Calculated properties

KSnSe2S in P-1 by r²SCAN+D3(BJ) → hole mass (harmonic mean over directions) 1.365 m_e
In3Al4Sb7 in R3m by r²SCAN → hole mass (harmonic mean over directions) 0.141 m_e
LiYC in F-43m by LDA → hole mass (harmonic mean over directions) 0.933 m_e
AgAuS in P2_1/m by r²SCAN+D3(BJ) → hole mass (harmonic mean over directions) 0.199 m_e
ordered WTe0.25Se1.75 in Cm by r²SCAN+rVV10 → hole mass (harmonic mean over directions) 0.896 m_e, highest zone-centre vibration of the computed cell 306.3 cm⁻¹, energy of mixing from WSe2 and WTe2 in the P63/mmc structure 10.16 meV/atom
NaAlS2 in R-3m by MS-B86bl → hole mass (harmonic mean over directions) 0.779 m_e
ordered AlAs0.75Sb0.25 in Amm2 by r²SCAN → hole mass (harmonic mean over directions) 0.252 m_e
Zn6Te5Se in Cm by GGA-PBEsol → hole mass (harmonic mean over directions) 0.207 m_e, shear modulus (Hill average) 24.37 GPa, Young's modulus (Hill average) 63.20 GPa, highest zone-centre vibration of the computed cell 208.7 cm⁻¹, Poisson's ratio (Hill average) 0.297, longitudinal speed of sound in a polycrystal 3.848 km/s